Simulation summary

rhombohedral ZnSnF₆(011̄2) in R3̄ was studied in DFT (r2SCAN) (remark: may be polar), where its specific surface energy equals 1.70 J m-2.
trigonal Ba₂InRuO₆ in P3̄m1 was studied in DFT (r2SCAN), where its density ρ equals 6.77 g/cc, its formation energy ΔEcp relative to the most competing phases equals 29 meV atom⁻¹ and its cohesive energy of the solid equals 5.17 eV/atom.
Within r2SCAN+U, monoclinic Rb₃FeO₃ in C2/m is found to have a G of 15 GPa and a Young's modulus (Y) of 41 GPa.
Within DFT (r2SCAN), trigonal Sc₃₅AlSb₁₈P₁₈ in P3m1 is found to have a density ρ of 4.57 g/cc, a formation energy ΔEcp relative to the most competing phases of 42 meV atom⁻¹, a cohesive energy of the solid of 4.83 eV/atom and a N(EF) of 0.27 per eV per atom.
Within r2SCAN+rVV10, the (021) surface of realgar (As4S4) in P21/c is found to have a specific surface energy of 0.20 J m-2.
Within DFT (r2SCAN), monoclinic Ti₄C₃ in C2/m is found to have an average volume per atom of 11.6 A^3/atom.
Within DFT (r2SCAN), cubic V₆FeNi(211) in Pm3̄ is found to have a specific surface energy of 2.89 J m-2.
Within DFT (r2SCAN), monoclinic Ba₃Nd₄O₉(203̄) in Cc is found to have a specific surface energy of 0.86 J m-2.